Simulation summary

LAK on r2SCAN geometries gives an In atom (bonded to 5 O; 3.71 Å from the defect) at an O vacancy holding one H (charge +1; as H on metal; the missing O was bonded to 2 In and 2 Zn; nearest metals Zn at 2.0 Å, Zn at 2.1 Å, In at 2.1 Å, In at 2.4 Å and Zn at 3.4 Å) in amorphous In-Zn-O with In:Zn = 1:2 (remark: such values missed their lab check, which had only other elements; a learned potential made the glass) a ¹¹⁵In quadrupolar coupling constant C_Q of 98 MHz.

TASK on r2SCAN geometries gives 1.56 at.% Ga-substituted Ge (Fd-3m, impurity density 6.8×10²⁰ cm⁻³) (periodic array of neutral dopants, at the undoped r2SCAN lattice, no spin-orbit coupling, conduction band edge taken at L) (remark: not checked against measurements) a depth of E_F below the valence-band edge for rigid undoped-host bands with the same hole count of 0.361 eV and a Fermi-level DOS of the undoped crystal in the rigid-band approximation (RBA) at the same hole density p of 3.1e+21 per eV per cm³.

rev-vdW-DF2 on r2SCAN+rVV10 geometries gives the reaction Si-C + NH3 → Si-NH2 + H-C of one molecule with one Si-C bond in amorphous silicon oxycarbide with 9% C and no H (modelled as Si42C10O64) (at one 1.89 Å bond picked as typical, with the attacked Si bonded to 2 O and 2 C, and the leaving C to 4 Si at angles of 84°, 103° and 112° to the bond) (remark: not checked against measurements; the glass is a bond-switching model; other bonds change too) an energy of the pre-reaction complex relative to the gas-phase molecule and the bare glass of 0.56 eV.

transition-state theory on r2SCAN+rVV10 gives the reaction Ru(tmm)(CO)3 → C7H5O3Ru* + H* (by C-H scission; Ru(tmm)(CO)3 = tricarbonyl(trimethylenemethane)ruthenium) at a full inhibitor layer of ethanol (bound by EtOH → C2H5O* + ½ H2; 4.2 per nm²), less one molecule per cell, on Pt (111), bare (1.67 nm² cell, gas at 10 Pa) (remark: not checked against measurements; assumes that the H is carried off; with estimated vibrations) a log10 of net reaction events per site per second at 150 °C, disregarding competing reactions of -5.9, a log10 of net reaction events per site per second at 250 °C, disregarding competing reactions of -5.1 and a log10 of net reaction events per site per second at 350 °C, disregarding competing reactions of -4.6.

HSE06 on r2SCAN+rVV10 geometries predicts that a free-standing θ-Al₂O₃(100) slab (C2/m) with 6 cation layers (indexed on a 11.8 × 2.9 × 5.6 Å cell, bare) (remark: this method missed its lab check; the k-mesh can miss a band edge) has an ionisation potential from the bulk valence band maximum averaged over the two faces of 7.81 eV.

rev-vdW-DF2 predicts that an ordered monolayer of the phosphonic acid C12H27O3P (R-PO(OH)2 → RPO3H* + H*, R = dodecyl, H* on a surface anion) on pristine anatase TiO₂(101) (5.17 molecules per nm², 2 per cell) (remark: protons moved, so the layer isn't quite the equation's product) has a number of gauche defects in the chains of 0 per cell, an average number of bonds to the surface of 1 per molecule and a bond length ⟨r(O_mol–Ti_surf)⟩ of 2.06 Å.

r2SCAN+rVV10//rev-vdW-DF2 gives the dissociation of adsorbed Si₂H₆ into adsorbed SiH₃SiH₂ and H on the Si-terminated C54-TiSi₂(111) surface precovered with 4.4 CH₃CH(CH₃)O/nm² (1.36 nm² cell) (remark: the same calculation in rev-vdW-DF2 missed its lab check on clean surfaces' barriers; the surface itself rearranges; the layer rearranges into a lower form than its reference; an adsorbed state may be short-lived; the layer has a lower arrangement that the search missed; counts from the reactant's rearranged layer; the top may be too high, as its layer is in a higher form than the reactant's; the search may have missed a lower arrangement of the layer; the barrier may be far too high, as the top wasn't joined to the reactant; no saddle, as the path falls straight to the products; further bonds break past the saddle) a proposed-path barrier height above the adsorbed initial state of 0.83 eV.

r²SCAN gives Ru (space group Fm3̄m, no. 225) (in tension along [111], other stresses relaxed) (remark: past the first instability in r2SCAN) a true stress at 20% tensile strain of 52.0 GPa, a true stress at 22.5% tensile strain of 51.0 GPa and a true stress at 25% tensile strain of 49.3 GPa.

ωB97M-V//PBE0-D3(BJ) gives the gas-phase reaction Pb(NH2)2 → Pb(NH2) + NH2 (remark: not checked against measurements) an enthalpy of bond dissociation at 298 K of 254.5 kJ/mol, a free energy change ΔG for the reaction at 298 K, 1 bar of 212 kJ/mol, a free energy change ΔG for the reaction at 500 K, 1 bar of 183 kJ/mol and a free energy change ΔG for the reaction at 700 K, 1 bar of 155 kJ/mol.

r²SCAN gives an O atom (bonded to 1 In, 1 Ga and 2 Zn; 3.77 Å from the defect) at interstitial H (charge +1; as a hydroxyl; nearest metals Zn at 2.3 Å, Zn at 2.4 Å, Zn at 2.4 Å, In at 2.5 Å and Ga at 3.0 Å) in amorphous oxide with a metal composition of In:Ga:Zn = 4:2:3 (remark: such values missed their lab check; a learned potential made the glass) a C_Q(¹⁷O) of -2.23 MHz and a quadrupolar asymmetry of 0.75.

PBE0-D3(BJ)//ωB97X-D3(BJ) gives the gas-phase ion-pair formation e⁻ + Sc(MeCp) → Sc⁺ + MeCp⁻ + e⁻ (remark: not checked against measurements) a thermochemical reaction threshold ΔE(0 K) of 8.46 eV.

r2SCAN+rVV10 gives orthorhombic Pca2₁ Hf₀.₅Zr₀.₅O₂ ((001) film at -2% biaxial strain, one quasi-random Hf16Zr16O64 cell, uniform polarization reversal with the polar and spacer layers swapping roles) (remark: not checked against measurements) a polarisation switching barrier of 66.2 meV per formula unit and a P_s along c (ΔP/2) of 60.5 μC/cm².

LDA predicts that a rutile cell of 8 TiO₂ formula units in which germanium replaces 4 of the titanium atoms (one quasi-random cell, stress-free, space group Cm, the ideal rutile cell's axes a ≤ b, single domain at 0 K and fixed strain) (remark: the same calculation in r2SCAN+rVV10 missed its lab check; the cell is polar, so this may be a frozen ferroelectric's response; undoped rutile TiO2 comes out much too soft) has a minimum principal static relative permittivity of 35.9, an intermediate principal static dielectric constant of 38.1 and an ε_static (largest eigenvalue) of 54.9.

r2SCAN on r2SCAN+rVV10 geometries predicts that a surface O atom (bonded to H and 2 Zr; level with the surface's top heavy atom; one of 4 alike) of hydroxylated monoclinic ZrO2(001), with 7.5 bridging OH per nm² has a ground-state Bader charge of O of -1.30 e and a Bader charge of O with the core hole (hole charge included) of -0.85 e.

optB88-vdW//r2SCAN+rVV10 gives the reaction O-H* + HfI4 → O-HfI3* + HI at a full inhibitor layer of ethanol (bound by EtOH + OH* → C2H5O* + H2O; 5.9 per nm²) on amorphous HfO₂ film surface with an areal OH density of 6.7/nm² (1.19 nm² cell) (remark: not checked against measurements; one patch of a glass that a learned potential made; the separated products may be too high) a ΔE, separated reactants → separated products of -0.05 eV.

r2SCAN+rVV10 gives the reaction Mo(C6H6)2 → C12H11Mo* + H* (by C-H scission) at a full inhibitor layer of acetylacetone (enol) (bound by Hacac → C5H7O2* + ½ H2; 3.3 per nm²) on Mo (110), bare (1.54 nm² cell) (remark: not checked against measurements; a spectator ligand has slipped on or left its metal) a surface reaction barrier starting from the adsorbed state of 3.25 eV.

r²SCAN predicts that an In atom (with a share of the trapped electrons; neighbours O at 2.10, 2.20, 2.27 and 2.43 Å; nearest metal Zn at 2.65 Å; 2.84 Å from the defect) at interstitial H (charge -1; as a hydroxyl; nearest metals Zn at 2.3 Å, In at 2.5 Å, In at 2.6 Å, In at 2.8 Å and In at 2.8 Å) in amorphous In-Zn-O with In:Zn = 1:1 (remark: a learned potential made the glass; metals trap two of the electrons, and in HSE06 such forms are almost never as stable as charge +1; includes a lasting rearrangement of the glass) has an increase in s-electron count within the atomic sphere relative to the same atom without the defect of 0.17.

scalar-relativistic r2SCAN gives the Y–I pair (neutral atoms, isolated) (lowest electronic state found) an energy difference ΔE between the second-lowest and lowest electronic configurations found at a separation of 0.35 Å of 0.59 eV, an energy difference ΔE between the second-lowest and lowest electronic configurations found at a separation of 0.4 Å of 0.62 eV, an energy difference ΔE between the second-lowest and lowest electronic configurations found at a separation of 0.45 Å of 0.85 eV, an energy difference ΔE between the second-lowest and lowest electronic configurations found at a separation of 0.5 Å of 0.61 eV, an energy difference ΔE between the second-lowest and lowest electronic configurations found at a separation of 1.1 Å of 0.30 eV and an energy difference ΔE between the second-lowest and lowest electronic configurations found at a separation of 1.2 Å of 0.66 eV.

HSE06 gives a Ru interstitial (Ruᵢ) in B-Ta₂O₅ (space group C2/c, no. 15) (remark: a lower state may be missing; this method missed its lab check on levels) a FWHM at room temperature of the luminescence from electron capture by a centre of charge +3 of 0.63 eV.

scalar-relativistic Hartree-Fock predicts that an isolated pair of neutral O and Y atoms (lowest electronic state found, relative to the separate atoms) (remark: not checked against measurements) has a V(r = 0.15 Å) of 10310.9 eV, a V(r = 0.2 Å) of 6044.9 eV, a V(r = 0.25 Å) of 3865.9 eV, a V(r = 0.3 Å) of 2547.4 eV, a V(r = 0.35 Å) of 1735.7 eV and a V(r = 0.4 Å) of 1222.5 eV.

r²SCAN predicts that LuRuB₂ (space group Pnma, no. 62) (r2SCAN structure, axes b < a < c) has a Sharvin conductance per unit area through the (001) plane of 0.328 ×10¹⁵ S/m², a Sharvin conductance per unit area through the (100) plane of 0.336 ×10¹⁵ S/m², a Sharvin conductance per unit area through the (010) plane of 0.363 ×10¹⁵ S/m², a Sharvin conductance per unit area through the (110) plane of 0.348 ×10¹⁵ S/m², a Sharvin conductance per unit area through the (101) plane of 0.331 ×10¹⁵ S/m² and a Sharvin conductance per unit area through the (011) plane of 0.354 ×10¹⁵ S/m².

ωB97X-D3(BJ) predicts that the reactant complex of the gas-phase abstraction Rh(acac)(cod) + H → Rh(CH3C(O)CHC(CH2)O)(cod) + H2 (doublet; acac: acetylacetonate, cod: 1,5-cyclooctadiene) has a scissile C–H bond distance of 1.10 Å, a Mayer bond order for the carbon–hydrogen bond that undergoes cleavage in the reaction of 0.96, an interatomic distance for the H-H bond made in the reaction of 4.42 Å and a MBO(H–H) for the bond made in the reaction of 0.00.

r²SCAN gives an In atom (bonded to 6 O; 2.58 Å from the defect) at interstitial H (charge +1; as a hydroxyl; nearest metals Zn at 2.2 Å, Zn at 2.5 Å, In at 2.6 Å, In at 2.8 Å and In at 2.8 Å) in amorphous oxide with a metal composition of In:Ga:Zn = 1:1:2 (remark: such values missed their lab check, which had only other elements; a learned potential made the glass; the sign means little, as η is near 1) a ¹¹⁵In quadrupolar coupling constant C_Q of 134 MHz and a quadrupolar asymmetry of 0.98.

r²SCAN gives an O atom (bonded to 4 In; 2.86 Å from the defect) at interstitial H (charge -1; as a hydroxyl; nearest metals In at 2.4 Å, In at 2.5 Å, In at 2.6 Å, In at 2.9 Å and In at 3.1 Å) in amorphous In-Ga-Zn oxide (In:Ga:Zn = 10:1:1) (remark: not checked against measurements; a learned potential made the glass; it may ionize in a larger cell; metals trap two of the electrons, and in HSE06 such forms are almost never as stable as charge +1; without the cell's charged background, about 0.2 eV higher per unit of positive charge; with the core hole its sign may differ) an initial-state O 1s core-level shift (CLS) from the mean O binding energy in the defect-free film of -0.39 eV and an initial-state chemical shift of the O 1s XPS binding energy from the same atom's defect-free value of -0.06 eV.

r²SCAN predicts that slip by 1/3[-1-123] on (11-22) in ZnS (space group P63mc) (between atomic planes 1.22 Å apart) has a magnitude of the slip vector of 7.315 Å.

HSEsol gives interstitial H next to interstitial H in Cu2O (space group Pn-3m) (in its lowest form at each charge) (remark: not checked against measurements) a donor level (0/+) above E_v of 0.26 eV, a rate of change with pressure of E_T − E_V for the (+1/0) level of -18 meV/GPa and a pressure derivative of the (+1/0) level depth below the conduction-band minimum of 41 meV/GPa.

r²SCAN predicts that a Ga atom (bonded to 4 O; 3.60 Å from the defect) at an O vacancy holding two H (charge +2; as one H on metal and a hydroxyl; the missing O was bonded to 2 In and 1 Ga; nearest metals Ga at 1.9 Å, In at 2.3 Å, In at 2.3 Å, Ga at 3.6 Å and In at 3.7 Å) in amorphous In-Ga oxide (In:Ga = 1:1) (remark: not checked against measurements; a learned potential made the glass; without the cell's charged background, about 0.2 eV higher per unit of positive charge; with the core hole its sign may differ) has an initial-state Ga 1s core-level shift (CLS) from the mean Ga binding energy in the defect-free film of -0.03 eV and an initial-state chemical shift of the Ga 1s XPS binding energy from the same atom's defect-free value of 0.21 eV.

rev-vdW-DF2 predicts that Al(Me-amd)Cl adsorbed on Al/Sc-terminated Al3Sc(111) (Me-amd: N,N'-dimethylacetamidinate) (remark: this method missed its lab check) has an E_f [Al(s)/CH₄(g)/NH₃(g)/HCl(g)/H₂(g) references] of 0.91 eV.

r2SCAN with HSE06 band edges predicts that a Na substitutional (NaGe) in diamond-cubic Ge (space group Fd3̄m, no. 227) (remark: an unsure finite-size correction; this method missed its lab check on levels) has a zero-phonon line for hole capture in charge state -3 of 0.49 eV, a relaxation energy for hole capture in charge state -3 of 0.15 eV, a mean phonon energy of the q → q + 1 hole-capture transition with q = -3 of 18 meV, a HR factor S, lower limit (h⁺ capture, charge state -3) of 8.5, a classical barrier height E_b for nonradiative h⁺ capture at q = -3 of 0.19 eV and a free-to-bound emission linewidth at room temperature (hole capture in charge state -3) of 0.21 eV.

r2SCAN+rVV10 gives polar orthorhombic (Pca21) HfO2 with La on 3.12% of the cation sites and Nb on 3.12% of the cation sites (stress-free, one quasi-random Hf30LaNbO64 cell) a mean static dielectric constant at fixed strain of 22.1, an ε_11^S (static, a = long axis) of 19.7, a κ along b (static, fixed strain) of 24.1 and a low-frequency dielectric constant along [001], the polar axis, at constant strain of 22.6.

B2GP-PLYP-D3(BJ)//ωB97X-D3(BJ) gives the gas-phase dissociative ionization e⁻ + BiPh → Bi + Ph⁺ + 2 e⁻ (remark: not checked against measurements) a thermochemical reaction threshold ΔE(0 K) of 10.51 eV.

PBEsol on r2SCAN+rVV10 geometries predicts that tetragonal PbTiO₃ with Sr replacing Pb at the 180° domain wall on (100) (with a and b clamped to SrTiO3, charge 0, defect at (0, 0, 0) of the non-polar parent's cell, one defect per 65 Å² of wall) (remark: not checked against measurements) has an E_b to the domain wall (positive if attractive) of 0.101 eV and an absolute value of the defect energy difference between the two domains of 0.001 eV.